{"compound": "Mg5Ti", "space_group": "Pmma, No. 51", "method": "DFT (r2SCAN)", "minimum Mg–Ti interatomic distance [angstrom]": 2.94, "shortest Mg–Mg distance [angstrom]": 2.98}
{"compound": "LaScZn3", "space_group": "Cmcm", "method": "DFT (r2SCAN)", "3d-projected electron count per Zn site in the occupied bands": 9.9, "occupied Zn 3d band center relative to the Fermi level [eV]": -7.31}
{"compound": "Sr7Al3N2", "space_group": "Cmmm", "method": "DFT (r2SCAN)", "3p-projected electron count per Al site in the occupied bands": 3.0, "occupied Al 3p band center relative to the Fermi level [eV]": -0.92, "2p-projected electron count per N site in the occupied bands": 4.9, "occupied N 2p band center relative to the Fermi level [eV]": -1.49}
{"compound": "Si4Y3Zn4", "space_group": "Immm, No. 71", "method": "DFT (r2SCAN)", "unscreened Drude ħω_p [eV]": 3.68, "smallest principal value of unscreened ħω_p [eV]": 3.33, "lowest plasmon energy ħω_pl [eV]": 15.10, "solar-weighted absorptance of an optically thick sample [%]": 48, "light transmittance τv of a 10 nm layer [%]": 24, "hyperbolic spectral bandwidth Δ(ħω) [eV]": 0.00}
{"compound": "FeNb2Se4", "space_group": "C2/m, No. 12", "method": "DFT (r2SCAN)", "largest on-site spin moment (sphere-integrated) [μB]": 3.24}
{"compound": "Ba2Ca3Si7", "space_group": "P-62m, No. 189", "method": "DFT (r2SCAN)", "avg. Bader charge (Ba) [e]": 1.15, "avg. Bader charge (Ca) [e]": 1.34, "avg. Bader charge (Si) [e]": -0.90}
{"compound": "CoF6Rb2", "space_group": "Fm-3m, No. 225", "method": "r²SCAN+U", "magnetisation μ0M [T]": 0.078}
{"compound": "B5CoHoO10", "space_group": "P2_1/c, No. 14", "method": "hybrid DFT (HSE06)", "remark": "4f levels left out", "theoretical minimum vertical gap between the valence and conduction bands [eV]": 5.05}
{"compound": "NiPt3Sn4Sr2", "space_group": "P-4m2, No. 115", "method": "DFT (r2SCAN)", "interband ε2 at 0.5 eV": 49, "interband ε2 at 0.75 eV": 61, "interband ε2 at 1 eV": 34, "interband ε2 at 1.25 eV": 23, "interband ε2 at 1.5 eV": 20, "interband ε2 at 2 eV": 13}
{"compound": "PScSe", "space_group": "P4/nmm, No. 129", "method": "DFT (r2SCAN)", "hyperbolic spectral bandwidth Δ(ħω) [eV]": 0.85, "average interband dielectric loss factor ε″ over the 800–2500 nm band": 7.5}
{"compound": "In4NiPt2", "space_group": "R-3m, No. 166", "method": "DFT (r2SCAN)", "compression modulus [GPa]": 105}
{"compound": "Ca3LaO12Ti4", "space_group": "Pm, No. 6", "method": "r²SCAN+U", "theoretical full band gap of the gapped spin channel [eV]": 3.51}
{"compound": "Li3Ru2O6", "space_group": "C2/m", "method": "DFT (r2SCAN)", "volume per atom [Å^3/atom]": 10}
{"compound": "Cl6I2K3U", "space_group": "C2/m, No. 12", "method": "hybrid DFT (HSE06)", "theoretical minimum vertical gap between the valence and conduction bands [eV]": 1.68}
{"compound": "Cs2RbRh3F12", "space_group": "R-3m", "method": "DFT (r2SCAN)", "r2SCAN band gap before spin-orbit correction [eV]": 1.42}
{"compound": "La3Pd2Zn9", "space_group": "Immm, No. 71", "method": "DFT (r2SCAN)", "unscreened Drude ħω_p [eV]": 3.51, "smallest principal value of unscreened ħω_p [eV]": 2.73, "lowest plasmon energy ħω_pl [eV]": 12.50, "plasmonic quality factor −ε1/ε2 at 633 nm": 0.50, "solar-weighted absorptance of an optically thick sample [%]": 34, "light transmittance τv of a 10 nm layer [%]": 26}
{"compound": "Cl6Cs3U", "space_group": "P2_1/c, No. 14", "method": "r²SCAN+U", "second-order elastic constant C44 [GPa]": 4.4, "second-order elastic constant C55 [GPa]": 3.3, "second-order elastic constant C66 [GPa]": 5.6, "second-order elastic constant C15 [GPa]": 0.4, "second-order elastic constant C25 [GPa]": -1.1, "second-order elastic constant C35 [GPa]": 3.3}
{"compound": "GeRh2Sb", "space_group": "Pmn2_1, No. 31", "method": "DFT (r2SCAN)", "R at λ = 450 nm [%]": 49, "R at λ = 550 nm [%]": 53, "R at λ = 633 nm [%]": 52, "R at λ = 650 nm [%]": 52}
{"compound": "Cl6Cu2HgK2", "space_group": "C2/m, No. 12", "method": "r²SCAN+rVV10", "3p-projected electron count per K site in the occupied bands": 6.0, "potassium 3p band centre (filled states only, valence band top at zero) [eV]": -13.47, "3d-projected electron count per Cu site in the occupied bands": 9.8, "copper 3d band centre (filled states only, valence band top at zero) [eV]": -1.10, "5d-projected electron count per Hg site in the occupied bands": 10, "mercury 5d band centre (filled states only, valence band top at zero) [eV]": -6.84}
{"compound": "CaLaMnO6Ti", "space_group": "Pc, No. 7", "method": "r²SCAN+U", "5d-projected electron count per La site in the occupied bands": 1.2, "lanthanum 5d band centre (filled states only, valence band top at zero) [eV]": -4.18, "4f-projected electron count per La site in the occupied bands": 0.2, "lanthanum 4f band centre (filled states only, valence band top at zero) [eV]": -3.11, "3d-projected electron count per Mn site in the occupied bands": 4.9, "manganese 3d band centre (filled states only, valence band top at zero) [eV]": -4.29}
{"compound": "AuHRb", "space_group": "Cmmm, No. 65", "method": "r²SCAN+rVV10", "ΔHf [eV per atom]": -0.2}
{"compound": "AuRu2Zn9", "space_group": "P4/mmm, No. 123", "method": "DFT (r2SCAN)", "absorption cross section per unit volume of a small sphere in water from 400 to 700 nm [μm²/μm³]": 16, "absorption cross section per unit volume of a small sphere in water from 700 to 1350 nm [μm²/μm³]": 4.3}
{"compound": "BrGdO3Te", "space_group": "Pnma, No. 62", "method": "DFT (r2SCAN)", "DOS effective mass md* of the conduction band [m0]": 9.1, "conduction band effective density of states Nc at 300 K [per cm³]": 6.9e+20, "energy difference from the first conduction band to the next with the same spin [eV]": 0.00, "effective hole mass [m0]": 6.6, "hole DOS mass mdh [m0]": 16, "valence-band effective DOS at 300 K [per cm³]": 1.6e+21}
{"compound": "Fe2RhPd", "space_group": "P4/mmm", "method": "DFT (r2SCAN)", "volume scaling exponent of the magnetic moment": 0.31, "bulk modulus under hydrostatic loading [GPa]": 188}